First-principles data

[SevenNet-l3i5 (machine-learned potential)] tetragonal AuCe₂O₄ [I4/mmm]: bulk elastic modulus = 150 GPa